## OH⁻-mediated Si–N bond breaking in the SiF3-NHSiH3 cluster model of silicon nitride in water, 1 extra explicit H2O, etchant concentration 1 mol/L, stepwise via adduct
ωB97M-V/SMD//B3LYP-D4 results
remark: this method missed its lab check; the change with temperature is unreliable; with so few waters the barrier may be far off; ωB97M-V's Si-N barriers are far below those from measured etch rates
ΔG‡ at 80 °C (maximum rise in G from the reactants or any prior minimum): 76.4 kJ/mol
log10 of the per-bond transition state theory rate in s⁻¹ at 80 °C in 1 M etchant: 1.6

## cleavage of the Al–N bond by aqueous OH⁻ in the Al(OH)F(H2O)-NHAl(OH)2(H2O) cluster model of AlN, hydrolysis reaction, 3 additional explicit waters, etchant concentration 1 mol/L
ωB97M-V/SMD//B3LYP-D4 results
remark: this method missed its lab check; the change with temperature is unreliable; the metal has fewer neighbors than in many solids, so may react far more easily than its film; the metal may hold too few waters; ωB97M-V's barriers on metals are below measured ones; forms with a further bridge, which can be much lower, were left out
ΔG‡ at 80 °C (maximum rise in G from the reactants or any prior minimum): 46.8 kJ/mol
log10 of the per-bond transition state theory rate in s⁻¹ at 80 °C in 1 M etchant: 5.9

## reaction Si(C(CH3)3)(OH)2-OSiH3 + HF2⁻ in water that cleaves the Si-O bond (cluster model of low-k film or silane monolayer), associative pathway, 3 additional explicit waters, etchant concentration 1 mol/L
ωB97M-V/SMD//B3LYP-D4 results
remark: this method missed its lab check; the change with temperature is unreliable
ΔG‡ at 80 °C (maximum rise in G from the reactants or any prior minimum): 82.5 kJ/mol
log10 of the per-bond transition state theory rate in s⁻¹ at 80 °C in 1 M etchant: 0.7

## the aqueous cleavage of the Si-H bond of Si(SiH3)(OH)2-H (a cluster model of silicon) by water (helped by NH3), 3 further explicit waters, etchant at 1 mol/L, associative path
ωB97M-V/SMD//B3LYP-D4 results
remark: this method missed its lab check; the change with temperature is unreliable
ΔG‡ at 80 °C (maximum rise in G from the reactants or any prior minimum): 80.1 kJ/mol
log10 of the per-bond transition state theory rate in s⁻¹ at 80 °C in 1 M etchant: 1.0

## cleavage of the Si–N bond of the silicon nitride cluster model Si(NH2)2(OH)-NHSiH3 by HF in aqueous solution, 1 extra explicit H2O, etchant concentration 1 mol/L, stepwise via adduct
ωB97M-V/SMD//B3LYP-D4 results
remark: this method missed its lab check; the change with temperature is unreliable; probably overstates the barrier, as another protonated group would leave first; ωB97M-V's Si-N barriers are far below those from measured etch rates
ΔG‡ at 80 °C (maximum rise in G from the reactants or any prior minimum): 78.2 kJ/mol
log10 of the per-bond transition state theory rate in s⁻¹ at 80 °C in 1 M etchant: 1.3

## aqueous oxidation of the Ge-H bond of Ge(GeH3)3-H (a cluster model of germanium) by peracetic acid with HF, 3 additional explicit water molecules, 1 M preassociated etchant, single-step oxidation
ωB97M-V/SMD//B3LYP-D4 results
remark: this method missed its lab check; the change with temperature is unreliable; B3LYP-D4 and ωB97M-V disagree, so the saddle may be misplaced; probably too high, as this functional overestimates saddles with a long O-O bond; ωB97M-V's barriers for Ge and SiGe are far above those from measured etch rates
ΔG‡ at 80 °C (maximum rise in G from the reactants or any prior minimum): 126.5 kJ/mol
log10(k_Eyring/s⁻¹) per bond at 80 °C with 1 mol/L pre-associated etchant: -5.9

## the aqueous cleavage of the Mo-N bond of MoO2(OH)-NHMoO2OH (a cluster model of the oxidised surface of a nitride of Mo) by water, 3 further explicit waters, in pure water, hydrolysis
ωB97M-V/SMD//B3LYP-D4 results
remark: this method missed its lab check; the change with temperature is unreliable; the metal has fewer neighbors than in many solids, so may react far more easily than its film; the metal may hold too few waters; ωB97M-V's barriers on metals are below measured ones; forms with a further bridge, which can be much lower, were left out
ΔG‡ at 80 °C (maximum rise in G from the reactants or any prior minimum): 24.2 kJ/mol
lg(k/s⁻¹) per bond from Eyring theory in pure H2O at 80 °C: 9.3
ΔG‡ at 160 °C (maximum rise in G from the reactants or any prior minimum): 27.6 kJ/mol
lg(k/s⁻¹) per bond from Eyring theory in pure H2O at 160 °C: 9.6

## aqueous oxidation of the Si-Si bond of SiF3-SiH2BH3⁻ (a cluster model of boron-doped silicon) by HO2⁻, stepwise oxidation mechanism, 3 additional explicit waters, etchant concentration 1 mol/L
ωB97M-V/SMD//B3LYP-D4 results
remark: this method missed its lab check; the change with temperature is unreliable; continuum solvation is poor at so high a charge
ΔG‡ at 80 °C (maximum rise in G from the reactants or any prior minimum): 40.3 kJ/mol
log10 of the per-bond transition state theory rate in s⁻¹ at 80 °C in 1 M etchant: 6.9